WMoCr (P3m1)
functional: r2SCAN
mean Bader basin volume (W): 16.9 Å³
mean Bader basin volume (Mo): 15.1 Å³
mean Bader basin volume (Cr): 11.1 Å³

ZnN2O6 (Pa-3)
functional: r²SCAN with spin–orbit coupling
r2SCAN gap with the coupling: 3.98 eV